Computed values

Formula; Symmetry; System; Theory; E_f [eV per atom]
ZnBeSi2N4; Pc; spin polarisation off; r2SCAN; -1.1
Sr2Al2O5; Ima2; -; r2SCAN; -3.2